DFT results

crystal	symmetry	system	functional	lowest zone-center optical phonon frequency (negative if imaginary) [cm-1]
CdHgZnS$_{3}$	P3m1, no. 156	biaxially strained by -1.2% in the (0001) plane	DFT (PBEsol)	28.09